Calculated properties

hydroxylated α-Al2O3(0001) surface with 15.3 bridging OH groups per nm², band of the symmetric C-H stretch of CH2 bonded to two C (one mode per cell) at the reacting site after the step O-H* + Si(nPr)Cl3 → O-Si(nPr)Cl2* + HCl, 1.4 nm² supercell by DFT (PBEsol) (remark: such values missed their lab check in r2SCAN+rVV10; the product may have lower forms) -> harmonic wavenumber 2958 cm-1
amorphous indium zinc oxide with an atomic In:Zn ratio of 1:5, O atom (bonded to 1 In and 3 Zn; to 1 In and 4 Zn without the defect; 2.31 Å from the defect) at an O vacancy (charge +2; the missing O was bonded to 4 Zn; nearest metals Zn at 2.0 Å, Zn at 2.1 Å, Zn at 2.3 Å, Zn at 2.5 Å and Zn at 3.3 Å) by HSE06 on r2SCAN geometries (remark: such values missed their lab check; a learned potential made the glass; includes a lasting rearrangement of the glass) -> quadrupole coupling C_Q of ¹⁷O -2.09 MHz
Si–O bond cleavage in Si(GeH3)3-OH (a cluster model of SiGe) by F⁻ in aqueous solution, plus 3 explicit H2O, etchant conc. 1 M, proceeding associatively by r2SCAN-D4/SMD//B3LYP-D4 (remark: this method missed its lab check) -> Gibbs energy barrier at 25 °C (largest rise from the reactants or any minimum reached first) 78.5 kJ/mol, log10 of the Eyring rate per bond in s⁻¹ (25 °C, 1 mol/L of etchant) -1.0
β-Si3N4(0001) (6.0 NH2/nm², 6.0 NH/nm²), N atom (in a molecule with no bond to the surface; bonded to 2 C and Zr; accepting an H bond from N; one of 4 alike) of intact adsorbed Zr(NMe2)4, surface coverage 0.67 nm⁻² by PBEsol ΔSCF on r2SCAN+rVV10 geometries (remark: not checked against measurements) -> core-level N 1s binding-energy shift (relative to N bonded to 2 C and Zr in gaseous Zr(NMe2)4) -0.71 eV
HfO2, hafnium recoil atom, baddeleyite-type P2_1/c (a < b < c, β = 99°), 7-fold coordinated by O, 192 atoms, T = 0 K, PKA direction [-0.6 -0.44 1], 25° from the direction toward a bonded neighbour, passing 0.9 Å from the O atom 2.0 Å ahead by r2SCAN molecular dynamics (remark: not checked against measurements) -> energy stored in the relaxed damage (after a recoil of 17.2 eV) 2.85 eV, energy stored in the relaxed damage (after a recoil of 35.7 eV) 2.84 eV, energy stored in the relaxed damage (after a recoil of 42.8 eV) 2.84 eV
In-Ga-Zn oxide (amorphous, 1:3:6 metal atomic ratio), Ga atom (bonded to 4 O; 3.99 Å from the defect) at interstitial H (charge -1; as H on metal; nearest metals Zn at 1.7 Å, Ga at 1.9 Å, Ga at 2.8 Å, In at 2.8 Å and Zn at 2.9 Å) by r2SCAN meta-GGA (remark: such values missed their lab check; a learned potential made the glass; usually not the lowest form at this charge) -> quadrupole coupling C_Q of ⁷¹Ga 9.6 MHz, field-gradient asymmetry η 0.59
adsorbate-free Pt(111) surface, ordered monolayer of the amine C4H11N (R-NH2 → RNH2*, R = butyl), 4.28 molecules/nm², 2 per cell by optB88-vdW on rev-vdW-DF2 geometries (remark: not checked against measurements) -> reaction energy per molecule (from the uncoated surface and the gas, negative if favourable) -1.39 eV
freestanding (101)-oriented Hf0.5Zr0.5O2 thin film 8 cation layers thick, cut from the ferroelectric orthorhombic Pca2_1 phase, polar axis c, Hf and Zr in alternate planes, with 1 × (3 O replaced by 2 N) on each face per 37 Å² cell, faces named by its polarization as cut by one-shot HSE06 on r2SCAN+rVV10 orbitals and geometries (remark: not checked against measurements; the film left that phase as it relaxed, and what it became depends on the search; the k-mesh can miss a band edge) -> ionisation energy (polarization's positive face) 6.00 eV, ionisation energy (polarization's negative face) 5.93 eV, electron affinity (polarization's positive face) 1.20 eV, electron affinity (polarization's negative face) 1.13 eV, computed band gap (counting any surface states) 4.80 eV
amorphous gallium zinc oxide with an atomic Ga:Zn ratio of 5:1, O atom (bonded to 3 Ga; 2.93 Å from the defect) at an O vacancy (charge +2; the missing O was bonded to 3 Ga; nearest metals Ga at 1.9 Å, Ga at 2.2 Å, Ga at 2.3 Å, Ga at 3.0 Å and Ga at 3.5 Å) by HSE06 on r2SCAN geometries (remark: such values missed their lab check; a learned potential made the glass) -> quadrupole coupling C_Q of ¹⁷O 5.27 MHz
monoclinic P21/c phase of Hf0.5Zr0.5O2 with 3.12 cat.% Mg, a compensating O-vacancy site fraction of 1.56% and an uncompensated one of 1.56%, zero external stress, random alloy modelled by one Zr16Hf15MgO62 SQS by HSE06 on r2SCAN+rVV10 geometries (remark: not checked against measurements) -> highest filled level relative to the polar Pca21 phase's (aligned at the anions) -0.43 eV, lowest empty level relative to the polar Pca21 phase's (aligned at the anions) -0.23 eV
monoclinic ZrO2, oxygen–titanium defect pair (O_i–Ti_Zr), ground-state configuration in each charge state by DD-r2SCAN (remark: the supercell may bias an open shell's anisotropy; not checked against measurements) -> lowest principal value of the elastic dipole (positive if it expands the crystal) (charge +1, Fermi level at the valence band top) -9.3 eV, middle principal value of the elastic dipole (positive if it expands the crystal) (charge +1, Fermi level at the valence band top) 4.2 eV, highest principal value of the elastic dipole (positive if it expands the crystal) (charge +1, Fermi level at the valence band top) 7.3 eV
otherwise unpassivated AlSb(110) surface, reaction CH3* + H* → CH4(g) (recombinative desorption) at two bonded surface atoms (Al-CH3 and Sb-H), surface cell area 1.61 nm² by r2SCAN+rVV10 (remark: this method missed its lab check on barriers) -> activation barrier 1.21 eV, reverse barrier (from the adsorbed products) 1.48 eV
V2N (P-31m), chromium interstitial defect (Cr_i) by r2SCAN meta-GGA -> Bader charge of Cr -0.74 e, magnetic moment of Cr 0 μB, relaxation volume 13.7 Å³, shortest Cr-V distance 1.95 Å
In-Ga-Zn oxide (amorphous, 2:1:3 metal atomic ratio), O atom (bonded to 1 In, 1 Ga and 1 Zn; to 2 In, 1 Ga and 1 Zn without the defect; 2.18 Å from the defect) at interstitial H (charge +1; as a hydroxyl; nearest metals In at 2.5 Å, In at 2.7 Å, In at 2.8 Å, Zn at 2.9 Å and Zn at 3.1 Å) by LAK on r2SCAN geometries (remark: such values missed their lab check; a learned potential made the glass) -> quadrupole coupling C_Q of ¹⁷O 4.01 MHz
single Sr atom on S-deficient freestanding monolayer 1T-PtS2, one S atom removed from the top surface, at the site where it settles coming from above by r2SCAN+rVV10 (remark: this method missed its lab check) -> height above the sheet's mid-plane 2.25 Å
perovskite CaTiO3:Ce (1 Ce_Ti per 8 f.u.), σ = 0, P1, pseudocubic a ≤ b ≤ c, monodomain, 0 K, clamped (fixed-strain) response by DFT-LDA (remark: the same calculation in r2SCAN+rVV10 missed its lab check; seems to include a switch that may be irreversible; the cell is polar, so this may be a frozen ferroelectric's response; r2SCAN+rVV10 overestimates undoped CaTiO3's permittivity) -> permittivity between fields of ±1 MV/cm (along a) 157, polarization induced by 1 MV/cm (along a, in the stiffer sense) 12.11 μC/cm², energy density stored at 1 MV/cm (along a, in the stiffer sense) 3.24 J/cm³, polarization induced by 1 MV/cm (along a, in the softer sense) 15.45 μC/cm², energy density stored at 1 MV/cm (along a, in the softer sense) 9.20 J/cm³
initially adsorbate-free p(2×2) asymmetric-dimer Si(100) slab with Cl added at an areal density of 10.2 nm⁻², one impact of a neutral 15 eV Ar atom, incident along the surface normal, on a trajectory passing 1.55 Å from the Cl atom 0.7 Å below the top and 1.81 Å from the Cl atom 1.9 Å below the top, substrate at 0 K, at the moment of maximum force on the projectile by r2SCAN meta-GGA (remark: not checked against measurements; one trajectory, not a mean) -> potential energy (relative to the slab at rest and the projectile far away) 3.85 eV
cyclo[CH(SiI3)CHCHCHCH](ads) → C5H5(ads) + SiI3(ads) over Si-terminated Mo5Si3 (110) by harmonic transition-state theory on RPBE//rev-vdW-DF2 (remark: the barrier may be far too high, as the path may not begin at the reactant's lowest pose; DFT didn't follow the whole path) -> log10 of the forward rate constant in s⁻¹ (200 °C) 6.3, log10 of the forward rate constant in s⁻¹ (300 °C) 7.8, log10 of the forward rate constant in s⁻¹ (400 °C) 8.8, log10 of the backward rate constant in s⁻¹ (300 °C, per site at unit coverages) 7.5, log10 of the reaction probability per collision from the gas (300 °C) -10.9
amorphous In-Ga-Zn oxide (In:Ga:Zn = 1:3:2), O atom (of a hydroxyl; neighbours Ga at 2.00 Å (which has 5 O), In at 2.38 Å (6 O); H at 0.966 Å; 0.97 Å from the defect) at interstitial H (charge -1; as a hydroxyl; nearest metals Ga at 2.4 Å, Ga at 2.7 Å, Ga at 2.7 Å, In at 2.7 Å and In at 2.8 Å) by LAK ΔSCF on r2SCAN geometries (remark: a learned potential made the glass; metals trap two of the electrons, and in HSE06 such forms are almost never as stable as charge +1; without the cell's charged background, about 0.2 eV higher per unit of positive charge) -> core-level O 1s binding-energy shift (relative to its element's mean in the defect-free film) 0.61 eV
rearranged bare C54-TiSi2(001) carrying 15.3 adsorbed Br per nm², surface unit cell of 1.57 nm² by r2SCAN+rVV10 (remark: a lower structure may exist; a rebuilt layer, which a real surface needn't reach; r2SCAN+rVV10's magnetism here may be an artefact) -> mean Bader charge before the modification (lifted surface Ti bonded to 4 Br of the added atoms) 1.23 e, mean Bader charge after the modification (lifted surface Ti bonded to 4 Br of the added atoms) 1.48 e, mean length of the intact back bonds to Si before the modification (lifted surface Ti bonded to 4 Br of the added atoms) 2.585 Å, mean length of the intact back bonds to Si after the modification (lifted surface Ti bonded to 4 Br of the added atoms) 2.753 Å
bare ruthenium (0001) substrate, band of the antisymmetric Ru-N stretch of NH2 bonded to two Ru (2 modes per cell) at the reacting site after the step N2H4 → NH2* + NH2* (N2H4 dissociates at its N-N bond), 1.0 nm² supercell by DFT (PBEsol) (remark: such values missed their lab check in r2SCAN+rVV10; the product may have lower forms) -> harmonic wavenumber (intensity-weighted mean) 341 cm-1
C-type Sc2O3, gold interstitial defect (Au_i), under the most favourable growth conditions for the dopant, Δμ_Au = 0 eV relative to the elemental phase by r2SCAN with HSE06 band edges (remark: a lower state may be missing; an unsure finite-size correction; not checked against measurements) -> formation energy with Fermi level at valence band top (charge +5) -0.54 eV, formation energy with Fermi level at valence band top (charge +4) -0.34 eV, formation energy with Fermi level at valence band top (charge +3) 0.30 eV
Cr segregant at the coincidence interface between Mo(110) and β-Si3N4(0001), Γ = 1/1.05 atoms/nm², 15:2 interface supercell, twisted by 19.5°, Si3N4 lattice strained 3.6% and 1.5% by DFT (PBEsol) (remark: the same calculation in r2SCAN missed its lab check; an idealized interface, with no sites tried inside the Si3N4; the fracture surfaces are metastable) -> Rice-Wang change in the work of separation per solute atom (negative if embrittling) (solute on the Mo fracture surface) 0.47 eV
InGaZnO4:Sb (R3m, 11.1% substitution on the Ga site, [Sb] = 1.4×10²¹ cm⁻³), gallium and zinc occupying different crystal layers, neutral dopant superlattice, r2SCAN cell parameters of the undoped host, site symmetry m (Cs), SOC excluded by TASK on r2SCAN geometries (remark: not checked against measurements; another form is close in energy, and other methods may prefer it) -> shift of the valence band edge on doping (aligned at the host's cores) 0.011 eV, spectral weight kept by the valence band edge 98 %, share of the valence band edge on Sb 0.1 %
SiO2 on a 4H-SiC(1-100) substrate, Si atom (bonded to 2 O at 1.64 to 1.66 Å, 1 C at 1.87 Å and 1 Si at 2.51 Å; 1.5 Å from the defect's centre; 0.4 Å into the amorphous SiO2 from the interface) at an O vacancy (charge 0; 0.3 Å into the amorphous SiO2 from the interface) in a stack by HSE06 hybrid DFT (remark: one small model of the interface) -> intrinsic-atomic-orbital (IAO) charge of Si (ground state) 1.24 e
α-cristobalite SiO2(101) with a single-silanol density of 4.9 nm⁻², band of the Si-O stretch of O bonded to Ru and Si (one mode per cell) at the reacting site before the step O-Ru(C5H5)* + HCOOH → O-Ru(O2CH)* + CpH (earlier: RuCp2 binds at O-H and loses Cp as CpH), 1.6 nm² supercell by r2SCAN+rVV10 (remark: such values missed their lab check in r2SCAN+rVV10) -> harmonic wavenumber 1017 cm-1, harmonic wavenumber with D in place of H 1016 cm-1
bixbyite In2O3 (Ia-3), arsenic incorporated on the oxygen sublattice (AsO), μ_tot(q = +5) = 0 μB, μ_tot(q = +4) = 1 μB, q = +5 in a metastable atomic configuration by HSE06 hybrid DFT (remark: it has rearranged away from the named sites; one charge is never the lowest (negative U); an unsure charge correction; one vibration describes it poorly; such values missed their lab check) -> Huang Rhys factor (charge +5, from the geometry of charge +4) 43, effective phonon energy (charge +5, along the +5/+4 configuration coordinate) 36 meV, effective phonon energy (charge +4, along the +5/+4 configuration coordinate) 29 meV
F_O in the TiN(001)/m-HfO2(010)/TiN(001) stack with 3.7 excess O per nm², N = 9.4×10¹³ cm⁻², m-HfO2 site coordinated to 3 Hf, 7.4 Å from the electrode's outermost plane at interface 1 by r2SCAN meta-GGA (remark: one site in one model) -> number of Bader electrons that the electrode gains from the defect 0.59, Bader charge of the F atom -0.81 e, length of the F atom's shortest bond, to Hf 2.140 Å
MgZn3Se4 (P-43m), potassium interstitial defect (K_i), ordered phase of the alloy by DD-RSH-CAM (remark: a lower state may be missing; the carriers may be the host's own; a further charge may be stable; this method missed its lab check) -> only stable charge 1 e
rutile SnO2 (P4_2/mnm), iron incorporated on the tin sublattice (FeSn), total magnetization (μB): 3 for q = +1, 4 for q = 0 by r2SCAN meta-GGA (remark: a lower electronic state was found; such barriers missed their lab check, and real ones can be far lower) -> Marcus capture barrier (electron capture at charge +1) 0.08 eV, classical capture barrier from the configuration-coordinate curves (hole capture at charge 0) 0.03 eV, Marcus capture barrier (hole capture at charge 0) 0.03 eV
gaseous P(SiH3)3, name: tris(silyl)phosphine by G0W0@ωB97X-D3(BJ)//ωB97X-D3(BJ) (remark: not checked against measurements) -> binding energy of occupied level 8 (counted from the highest, with levels of like energy grouped) 20.6 eV
the reaction Mo(CH2CHCH2)Cp(CO)2* → Mo(CH2CHCH2)Cp(CO)* + CO* on Mo(110) precovered with 11.4 O per nm², 1.75 nm² cell by harmonic transition-state theory on rev-vdW-DF2 (remark: this method missed its lab check on clean surfaces' barriers; the layer has a lower arrangement that the search missed; the layer rearranges into a higher form than its reference, and a lower one may exist; only an estimate, as no saddle converged; may be too fast, as any rise to the separated fragments isn't counted) -> log10 of the reaction probability per collision from the gas (300 °C, if the layer doesn't block it) -5.2